TiMoN₂ (#164), neutral titanium-on-molybdenum antisite, +0.5% biaxial strain in the (0001) plane, 36-atom supercell by rev-vdW-DF2 => DOS within ~0.4 eV of E_F 0.433 states/eV per atom
GaBSb₂(112̄0) (#156), film thickness 7.9 Å by GGA-PBEsol => E_vac − E_CBM 4.3 eV
tetragonal ZrOS (P4/nmm) by LDA => calculated direct gap E_g,dir 0.898 eV
Ca₂CuO₂Cl₂(100) (#139), film thickness 5.7 Å by MACE-MPA-0 (machine-learned potential) => surface energy 0.9 J m⁻²
TaWN₂ (#25), neutral tungsten-on-tantalum antisite, supercell size: 32 atoms by GGA-PBEsol => DOS within ~0.4 eV of E_F 0.395 states/eV per atom
SnSiO₄(100) (#82), film thickness 5.3 Å by HSE06@PBE => E_vac − E_CBM 4.8 eV
InGaSe₂, neutral gallium vacancy in a sheet, supercell size: 48 atoms by GGA-PBEsol => net μ_spin per cell 0.994 μB, largest atomic spin magnetic moment 0.075 μB
Al₂NP (#156), neutral nitrogen-on-phosphorus antisite, supercell size: 36 atoms by r²SCAN => calculated energy of the lowest unoccupied state relative to the highest occupied state 0.085 eV
Si₃CGe₂(100) (#119), film thickness 9.1 Å by LDA => work function Φ 4.8 eV
Al, (110) thin film, ~10 Å thick by LDA => DOS within ~0.2 eV of E_F 0.499 states/eV per atom
TaNb₃C₂N₂ (#139) by PET-OMAD-S (machine-learned potential) => formation enthalpy -0.9 eV atom⁻¹
ZrGeO₄(010) (#65), film thickness 16.9 Å by GGA-PBEsol => E_vac − E_CBM 6.3 eV
NaBiS₂ (#166), neutral sodium vacancy, 28-atom supercell, referenced to the pure elements by GGA-PBE => energy of formation 3.0 eV
HfPtSSe₃ (#8) by HSEsol => calculated VBM–CBM gap 0.8 eV
Cd2PI (P3m1), (11-20) surface, 8.7 Å film by HSE06@PBE => ionization potential (IP) 5.7 eV
Ni₂GaBi(100) (#31), film thickness 6.1 Å by LDA (remark: doubtful: the k-mesh, or the interpolation on it, may be too coarse) => DOS within ~0.2 eV of E_F 0.730 states/eV per atom
Al4P2S3 (P-6m2), (11-20) surface, 15.1 Å film by GGA-PBE => surface energy 0.4 J m⁻²
K₂Ge₂CS(112̄0) (#156), film thickness 7.0 Å by PBEsol+D3(BJ) (remark: doubtful: it includes the strain energy of another functional's geometry) => surface energy 0.2 J m⁻²
CsAuO(100) (#63), film thickness 8.7 Å by r²SCAN => ionization potential (IP) 3.0 eV
ScInN₂(112̄0) (#166), film thickness 6.5 Å by r²SCAN => E_vac − E_CBM 4.0 eV
NiPt3GeSi3 (Pm) by SevenNet-0 (machine-learned potential) => formation enthalpy -0.6 eV atom⁻¹
MgZnNF(112̄0) (#187), film thickness 7.0 Å by LAK => ionization potential (IP) 4.7 eV
Zr₂GeSiO₈ (#35), neutral zirconium vacancy (site 2 of 2), supercell size: 24 atoms by GGA-PBE => average outward displacement of the defect's nearest neighbors 0.117 Å, maximum atomic displacement in the host lattice 0.161 Å
PdSeS (P213) by GGA-PBE => DOS within ~0.4 eV of E_F 0.560 states/eV per atom